First-principles data

Task: estimate the r2SCAN+rVV10 with the RPA's correction result for Vac_Ag⁰ in Ag2SiSeS2 [No. 44].
Answer: formation energy of a neutral Ag vacancy including the random phase approximation correction 0.68 eV